In experiments on BaMgF4 (Cmc21), the refractive index is 1.4529 (single crystal, at 480.125 nm, least principal value, 295 K).
Task: estimate the r2SCAN, of the electrons alone, at long wavelengths result for BaMgF4 (Cmc21).
Answer: Δn 0.028 and real part of the refractive index 1.492